DFT results

With rev-vdW-DF2//r²SCAN+rVV10, we obtain for the reaction Al* + 3 F* + 3 HBr(g) → Al vacancy + AlBr3(g) + 3 HF(g) at a top Al atom (originally bonded to 3 O and 3 F) on fluorinated α-Al2O3(0001), with 15.3 F per nm² (1.37 nm² cell) (remark: r2SCAN+rVV10 missed its lab check on which materials etch) an overall reaction energy per atom removed of 4.74 eV.
With RPBE//r²SCAN+rVV10, we obtain for the reaction Zr* + 4 F* + 4 Zn(C2H5)2(g) → Zr vacancy + Zr(C2H5)4(g) + 4 ZnF(C2H5)(g) at a top Zr atom (originally bonded to 6 F) on β-ZrF4 (100) surface (1.54 nm^2 surface supercell) (remark: r2SCAN+rVV10 missed its lab check on which materials etch) an overall reaction energy per atom removed of 5.87 eV.
Calculations on the reaction Li* + F* + C2H6(g) → Li vacancy + Li(C2H5)(g) + HF(g) at a top Li atom (originally bonded to 5 F) on (100)-oriented LiF surface (1.18 nm^2 surface supercell) with r²SCAN+rVV10 (remark: this method missed its lab check on which materials etch) yield an overall reaction energy per atom removed of 7.02 eV.
With HSE06-D3(BJ)//r²SCAN+rVV10, we obtain for the reaction Hf* + 4 F* + 2 Hhfac(g) → Hf vacancy + HfF2(hfac)2(g) + 2 HF(g) at a top Hf atom (originally bonded to 6 F) on non-crystalline HfF4 (1.39 nm^2 surface supercell) (remark: r2SCAN+rVV10 missed its lab check on which materials etch; one site of one small amorphous model) an overall reaction energy per atom removed of 2.28 eV.
Calculations on the reaction Al* + 3 F* + 3 C2H6(g) → Al vacancy + Al(C2H5)3(g) + 3 HF(g) at a top Al atom (originally bonded to 5 F) on non-crystalline AlF3 (1.39 nm^2 surface supercell) with rev-vdW-DF2//r²SCAN+rVV10 (remark: r2SCAN+rVV10 missed its lab check on which materials etch; one site of one small amorphous model) yield an overall reaction energy per atom removed of 9.68 eV.
With RPBE//r²SCAN+rVV10, we obtain for the reaction Hf* + 4 Cl* + H(Me2amd)(g) → Hf vacancy + HfCl3(Me2amd)(g) + HCl(g) (Me2amd = N,N'-dimethylacetamidinate) at a top Hf atom (originally bonded to 4 O and 3 Cl) on Cl-terminated m-HfO2(-111) (9.2 Cl nm⁻²) (1.31 nm^2 surface supercell) (remark: r2SCAN+rVV10 missed its lab check on which materials etch; includes the strain of a crowded layer; may include a rearrangement of the surface) an overall reaction energy per atom removed of -2.20 eV.
Calculations on the reaction Zr* + 4 F* + 4 C2H6(g) → Zr vacancy + Zr(C2H5)4(g) + 4 HF(g) at a top Zr atom (originally bonded to already come out onto the surface, 6.4 Å from its site, and has 6 F) on fluorinated (-111) facet of m-ZrO2 carrying 18.0 F per square nanometre (1.33 nm² supercell with the surface rebuilt) with r²SCAN+rVV10 (remark: this method missed its lab check on which materials etch; the surface has many rebuilt forms, and lower ones may exist; the surface is metastable, as it has a lower form) yield an overall reaction energy per atom removed of 12.82 eV.
Calculations on the reaction Ga* + 3 F* + 2 Hhfac(g) → GaF(hfac)2(g) + 2 HF(g) at the added Ga atom (originally bonded to 6 F) on GaF3(01-12) plus one GaF3 unit (2.01 nm^2 surface supercell) with RPBE//r²SCAN+rVV10 (remark: r2SCAN+rVV10 missed its lab check on which materials etch) yield an overall reaction energy per atom removed of 0.56 eV.
Calculations on the reaction Ni* + 2 Cl* + 2 NMe3(g) → Ni vacancy + NiCl2(NMe3)2(g) at a top Ni atom (originally bonded to 5 Cl) on NiCl2(10-14) (1.44 nm² cell) with rev-vdW-DF2//r²SCAN+rVV10 (remark: not checked against measurements) yield an overall reaction energy per atom removed of 0.60 eV.
With HSE06-D3(BJ)//r²SCAN+rVV10, we obtain for the reaction In* + 3 F* + 2 SiI4(g) → In vacancy + InFI2(g) + 2 SiFI3(g) at a top In atom (originally bonded to 3 O and 3 F) on surface-fluorinated bixbyite In2O3(111) (F coverage: 3.4 atoms/nm²) (1.78 nm^2 surface supercell) (remark: r2SCAN+rVV10 missed its lab check on which materials etch) an overall reaction energy per atom removed of 3.19 eV.
With HSE06-D3(BJ)//r²SCAN+rVV10, we obtain for the reaction Zn* + 2 F* + 2 C2H6(g) → Zn vacancy + Zn(C2H5)2(g) + 2 HF(g) at a top Zn atom (originally bonded to 4 F and 1 O) on fluorinated wurtzite ZnO(10-10) with 11.9 F/nm² (1.34 nm^2 surface supercell) (remark: r2SCAN+rVV10 missed its lab check on which materials etch; the surface is metastable, as it has a lower form) an overall reaction energy per atom removed of 4.46 eV.
With RPBE//r²SCAN+rVV10, we obtain for the etch reaction ZrF4(s) + pyridine(g) → ZrF4(py)(g) (py = pyridine) of bulk crystalline ZrF4 (C2/c) (remark: only r2SCAN+rVV10 has a lab check's verdict) an overall reaction energy per atom removed of -0.27 eV.